{"compound": "gas-phase ion-pair formation e⁻ + ScH(tBu)2 → ScH(tBu)⁺ + tBu⁻ + e⁻", "method": "PBE0-D3(BJ)//ωB97X-D3(BJ)", "remark": "not checked against measurements", "0 K thermochemical limit for the reaction [eV]": 8.29}
{"compound": "the reaction cyclo[CH(O)CHCH2CH2CHCH]* + O* → cyclo[CH(O)CHCHCH2CHCH]* + OH* on Rh(100)", "method": "RPBE//rev-vdW-DF2", "barrier height from the separately adsorbed reactants [eV]": 1.29}
{"compound": "H interstitial near the interface between HfO₂/SiO₂ and Si₀.₇₅Ge₀.₂₅(001) strained to Si", "system": "1.4 Å into the amorphous SiO2 from interface 4, the lower (001) face of Si0.75Ge0.25 against SiO2, bonded to 1 Si at charge +1, bonded to 1 Si at charge -1", "method": "TASK", "remark": "one site in one model; its rebonding leaves an atom further out short of a bond; the same calculation in HSE06 missed its lab check", "effective U for charge state 0 [eV]": 0.58}
{"compound": "bare, distorted (100) surface of cubic TaN", "system": "C atom (bonded to 3 H and Si; one of 3 alike) of intact adsorbed SiHMe3, areal coverage of 0.65 per square nanometer", "method": "PBEsol ΔSCF on r2SCAN+rVV10 geometries", "remark": "its lab check passed, but had no case like this; the thin slab distorts; the surface is metastable, as it has a lower form; the slab is probably too thin, so it may be 0.4 eV off; at best metastable, as a reacted form is lower; the hole is probably overscreened in this small cell", "C 1s binding energy (referenced to the Fermi level, calibrated to one measured line) [eV]": 285.35}
{"compound": "cobalt interstitial in amorphous MgSiO₃", "system": "defect charge -1, E_F at mid-gap, mean over cells (lowest-energy site in each)", "method": "r2SCAN+rVV10 on r2SCAN geometries", "remark": "not checked against measurements; a learned potential made the glass; the glass settled further in some cells", "insertion energy relative to bulk Co [eV]": 3.83, "solution energy relative to a free cobalt atom [eV]": -1.06}
{"compound": "gaseous CF3CF2CH3", "system": "name: 1,1,1,2,2-pentafluoropropane", "method": "binary-encounter-Bethe (BEB) theory on G0W0 levels//ωB97X-D3(BJ)", "remark": "not checked against measurements", "total ionization cross section at an incident electron energy of 200 eV [Å²]": 10.3, "total ionization cross section at an incident electron energy of 500 eV [Å²]": 6.80, "total ionization cross section at an incident electron energy of 1000 eV [Å²]": 4.32}
{"compound": "InGaZnO4", "space_group": "P2/m", "system": "Mg on Zn's site next to W on In's site, Ga and Zn ordered in rows, charge +2, spin 1/2, on the In site with 6 O at a mean 2.19 Å, about C1 symmetry, nucleus: Ga with 5 O at 1.85 to 2.11 Å, 3.63 Å from the atom with the most spin", "method": "PBEsol on HSE06 geometries", "remark": "sensitive to the k-mesh; the isotropic part lacks core polarization", "gallium-69 contact hyperfine constant [MHz]": 22.4, "⁶⁹Ga anisotropic hyperfine parameter b (A∥ = a + 2b) [MHz]": 1.35}
{"compound": "Si3Ge (P-4m2) with B on 0.521% of the Si sites (1.9×10²⁰ cm⁻³)", "system": "ordered alloy, periodic array of neutral dopants, site beside 4 Si, at the undoped r2SCAN lattice, site symmetry -42m, no spin-orbit coupling", "method": "r²SCAN", "remark": "the same calculation in HSE06 missed its lab check; another form is close in energy, and other methods may prefer it", "calculated energy gap change of the dopant-free host with an equal number of holes in a homogeneous neutralizing background [eV]": 0.004, "conductivity effective mass of the undoped host with an equal hole concentration in jellium [m_e]": 0.315, "unscreened plasma energy E_p of the host crystal with the same hole density compensated by jellium instead of dopant ions [eV]": 0.908}
{"compound": "ABC-type ZrI₄/SiHCl₃/H₂ thermal ALD process for ZrSi₂ on Si-terminated ZrSi₂(021) (axes c < a < b)", "system": "doses: 10 Pa for 2 s then 100 Pa for 10 s then 100 Pa for 10 s, with 5 s purges", "method": "a mean-field microkinetic model on RPBE//rev-vdW-DF2 (worse than guessing on published processes)", "remark": "this model missed its lab check; some by-products' volatility is assumed; saturation is unsure, as dense layers rebuild the surface; no growth of ZrSi2; that may be false, as this functional puts deposition too far uphill", "net Si GPC at 400 °C [atoms/nm²]": 0.015, "net Zr GPC at 400 °C [atoms/nm²]": 0.015}
{"compound": "clean Al(111) single-crystal surface", "system": "ordered monolayer of the thiol C12H10S (R-SH → RS* + ½ H2, R = biphenyl-4-yl), molecular coverage 3.63 nm⁻², 1 per periodic cell", "method": "rev-vdW-DF2", "remark": "this kind of calculation missed its lab check; such tilts were far too large", "cant angle of the chains from the surface normal [deg]": 43}
{"compound": "saddle point of the gas-phase protolysis reaction MoOCl₃ + (CH₃)₃CNH₂ → MoO((CH₃)₃CNH)Cl₂ + HCl", "system": "on the doublet potential energy surface", "method": "ωB97X-D3(BJ)", "breaking molybdenum–chlorine bond distance [angstrom]": 2.82, "Mayer bond order of the breaking Mo–Cl bond": 0.38, "breaking hydrogen–nitrogen bond distance [angstrom]": 1.70, "Mayer bond order of the breaking H–N bond": 0.11, "r_Mo–N (forming bond) [angstrom]": 1.98, "Mayer bond order of the forming Mo-N bond": 0.87}
{"compound": "an extra Ir atom in amorphous Ta50Si20N30", "system": "relaxed from the largest voids, mean over sites", "method": "PBEsol on r2SCAN geometries", "remark": "not checked against measurements; a learned potential made the glass; the glass settled further at some sites", "insertion energy relative to bulk Ir [eV]": -0.41}
{"compound": "gaseous Ni(CO)3(py)⁻", "system": "doublet, in loosely held pieces, anion of: tricarbonyl(pyridine)nickel", "method": "ωB97X-D3(BJ)", "Hirshfeld charge on Ni [e]": -0.19, "Hirshfeld N_α − N_β for the Ni atom": 0.09}
{"compound": "cubic gallium arsenide", "system": "As–H defect pair (As_Ga–Hᵢ), spin magnetic moments of 0 and 1 μB in charge states +1 and 0, respectively, metastable in charge state +1", "method": "HSE06", "remark": "one charge is never the lowest (negative U); such barriers missed their lab check, and real ones can be far lower", "E_b,n (classical, CC diagram, q = +1 before capture) [eV]": 0.58, "Marcus electron-capture barrier, q = +1 [eV]": 0.64, "height of the crossing point above the initial-state minimum in the configuration coordinate diagram, hole capture at q = 0 [eV]": 0.73, "Marcus barrier for hole capture in charge state 0 [eV]": 0.54}
{"compound": "SnS-type monolayer Ge₂STe with Ge and S in the upper half and Ge and Te in the lower half", "system": "with no polar displacement, on the polar form's lattice", "method": "PBEsol", "remark": "not checked against measurements; the gap closes away from the polar form, so it's sensitive to the k-mesh", "total-energy difference E − E(polar) [meV per 4-atom cell]": 161.61}
{"compound": "homogeneous gas-phase protolytic reaction between SiH₂IOCH₃ and CH₃OH producing SiH₂(OCH₃)₂ and HI", "method": "PBE0-D3(BJ)//ωB97X-D3(BJ)", "remark": "the same calculation in ωB97M-V missed its lab check on activation energies", "H(TS) − H(separated reactants) at 298 K on the singlet (S = 0) surface [kJ mol⁻¹]": 33.8}